Computed values

dielectric-dependent r2SCAN hybrid on r2SCAN geometries gives fluorine interstitial at the 90-degree C-core basal-plane Shockley partial in SiC in P6_3mc (4H polytype, Burgers vector 1/3⟨1-100⟩, line along ⟨11-20⟩, glide plane (0001), core structure: glide set, with the double-period reconstruction, one defect per 12.3 Å of line) (remark: the same calculation in r2SCAN missed its lab check in Si) a binding energy to the dislocation (positive if they attract, Fermi level at mid-gap, charge 0 at the core and -1 in the bulk) of 2.12 eV.